When the aqueous cleavage of the Si-Si bond of Si(OSiH3)2(SiH3)-SiH3 (a cluster model of silicon under its native oxide) by F⁻ (3 further explicit waters, etchant at 1 mol/L, associative path) is calculated with ωB97M-V/SMD//B3LYP-D4 (remark: this method missed its lab check; no saddle was found, so a constrained structure stands in for it), the electronic energy of the first transition state relative to the separated reactants (Si-F forms) is -55.0 kJ/mol.

We ran ωB97M-V/SMD//B3LYP-D4 on the acid hydrolysis of the P-O bond in PH(O)(OCH2CH3)-OCH2CH3 by aqueous H3O⁺ (3 further explicit waters, etchant at 1 mol/L, associative path) (remark: this method missed its lab check; probably too high, as the hydronium must stay beside the bond) and found that its electronic energy of the first transition state relative to the separated reactants (P-O forms and 2 H transfers) is 43.2 kJ/mol and its electronic energy of the third transition state relative to the separated reactants (P-O breaks and H transfer) is 28.1 kJ/mol.

We ran ωB97M-V/SMD//B3LYP-D4 on the aqueous cleavage of the Si-Br bond of Si(SiH3)3-Br (a cluster model of silicon after a halogen's etch) by water (2 further explicit waters, in pure water, associative path) (remark: this method missed its lab check; no saddle was found, so a constrained structure stands in for it) and found that its electronic energy of the first transition state relative to the separated reactants (Si-O forms) is -23.2 kJ/mol.